Calculated properties

At the HSE level, ordered Sr2Mg0.5Zn0.5Sb2 in #8 (remark: doubtful: it includes the strain energy of another functional's geometry) shows a formation energy referenced to the Cmc21 phases of Sr2MgSb2 and Sr2ZnSb2 of 2.414 meV per atom.